Computed values

PBEsol predicts that GaSc$_5$Y$_2$N$_8$ [P4/mmm] (biaxially strained by +2% in the (001) plane) has an energy relative to the unstrained cell of 10.68 meV/atom and a mean in-plane stress, positive in tension of 6.880 GPa. PBEsol predicts that cubic perovskite AlYO$_3$ has a formation energy of -3.28 eV/atom. Experimentally, AlYO3 (perovskite, Pnma) has a formation enthalpy of -1813.4 kJ/mol (298 K).